DFT results

* ordered GaSe₀.₅S₀.₅ (No. 160), sheet, 1 monolayer: rev-vdW-DF2 (remark: doubtful) valence band maximum below the vacuum level 6.12 eV
* ordered LaAs₀.₅Sb₀.₅ (No. 194), (11-20) slab, 8.8 Å thick: HSE06 valence band maximum below the vacuum level 3.57 eV
* Fr₄RbBr₅ (No. 71), (010) slab, 10.9 Å thick: r2SCAN+rVV10 valence band maximum below the vacuum level 5.86 eV
* copper germanium sulfide (No. 44), (010) slab, 5.5 Å thick: HSE06 valence band maximum below the vacuum level 5.54 eV
* zinc cyanamide (No. 122), (110) slab, 12.4 Å thick: HSE06 valence band maximum below the vacuum level 6.92 eV
* Cu₂HgSiSSe₃ (No. 8), (010) slab, 4.0 Å thick: HSE06 valence band maximum below the vacuum level 6.14 eV
* Li4SSe (P4/mmm), (101) surface, 13.4 Å film: LDA valence band maximum below the vacuum level 4.73 eV
* ordered HfS₁.₂₅Se₀.₂₅Te₀.₅ (No. 6), sheet, 1 monolayer: r2SCAN+D3(BJ) valence band maximum below the vacuum level 5.17 eV